Calculated properties

We ran r2SCAN+U shifted to the HSE06 gap on VOF in P2/m and found that its principal refractive index at 589 nm (36° from a) is 2.20, its real part of the refractive index for E ∥ b at 589 nm is 2.56 and its n at 589 nm along the indicatrix axis 37° from the crystallographic c axis is 3.54.

We ran r2SCAN+rVV10 shifted to the HSE06 gap on C8H8Br2CdN2S2 in P-1 and found that its principal refractive index at 589 nm (axis close to the bc-plane normal) is 1.73, its n(589 nm) at 10° from the b axis is 1.99 and its n at 589 nm along the indicatrix axis 32° from the crystallographic c axis is 2.08.

We ran r2SCAN shifted to the HSE06 gap + spin-orbit coupling on CaLa2Te4 in I-42d and found that its n_o(589 nm) is 3.74 and its n_c(589 nm) is 3.79.

When Nb2O15P4 in P-1 is calculated with r2SCAN shifted to the HSE06 gap, the n(589 nm) at 7° from the b axis is 1.67, the n at 589 nm along the indicatrix axis 17° from the crystallographic c axis is 1.72 and the principal refractive index at 589 nm (15° from a) is 1.73.

We ran r2SCAN+rVV10 shifted to the HSE06 gap on NaC6O2Br4 in P21/c and found that its real part of the refractive index for E ∥ b at 589 nm is 1.29, its n at 589 nm along the indicatrix axis 9° from the crystallographic c axis is 2.06 and its principal refractive index at 589 nm (axis close to the bc-plane normal) is 2.42.

When Br4H2Sr in I-42d is calculated with r2SCAN+rVV10 shifted to the HSE06 gap, the n_o(589 nm) is 1.95 and the n_c(589 nm) is 1.75.

We ran r2SCAN shifted to the HSE06 gap on LaSc3Se6 in P2_1/m and found that its principal refractive index at 589 nm (23° from a) is 3.27, its n at 589 nm along the indicatrix axis 42° from the crystallographic c axis is 3.40 and its real part of the refractive index for E ∥ b at 589 nm is 3.43.

We ran r2SCAN+rVV10 shifted to the HSE06 gap on Rb2SrCeBr8 in P2/m and found that its n_c(589 nm) is 1.94, its refractive index for 589 nm light polarised parallel to the a-axis is 2.00 and its real part of the refractive index for E ∥ b at 589 nm is 2.13.

We ran r2SCAN shifted to the HSE06 gap on MgTiWO6 in P-31c and found that its n_o(589 nm) is 2.38 and its n_c(589 nm) is 2.14.

When AgPuCl6 in R-3 is calculated with r2SCAN+rVV10 shifted to the HSE06 gap, the n_o(589 nm) is 2.08 and the n_c(589 nm) is 2.31.

We ran r2SCAN+rVV10 shifted to the HSE06 gap on AgGdSe2 in I4_1md and found that its n_o(589 nm) is 3.24 and its n_c(589 nm) is 3.02.

When CaSc2S4 in Cmcm is calculated with r2SCAN shifted to the HSE06 gap, the refractive index for 589 nm light polarised parallel to the a-axis is 2.80, the real part of the refractive index for E ∥ b at 589 nm is 2.76 and the n_c(589 nm) is 2.74.

We ran r2SCAN shifted to the HSE06 gap on S5SrU2 in P2_1/c and found that its n at 589 nm along the indicatrix axis 18° from the crystallographic c axis is 2.39, its principal refractive index at 589 nm (18° from a) is 3.10 and its real part of the refractive index for E ∥ b at 589 nm is 2.97.

When Ac3CeO8Rb3 in R-3m is calculated with r2SCAN shifted to the HSE06 gap, the n_o(589 nm) is 1.86 and the n_c(589 nm) is 1.74.

When HSe2Y in Pmn2_1 is calculated with r2SCAN+rVV10 shifted to the HSE06 gap, the refractive index for 589 nm light polarised parallel to the a-axis is 2.44, the real part of the refractive index for E ∥ b at 589 nm is 2.32 and the n_c(589 nm) is 2.59.

We ran r2SCAN shifted to the HSE06 gap on CrCuS3Sr in P2_1/m and found that its principal refractive index at 589 nm (23° from a) is 2.86, its real part of the refractive index for E ∥ b at 589 nm is 3.07 and its n at 589 nm along the indicatrix axis 40° from the crystallographic c axis is 3.31.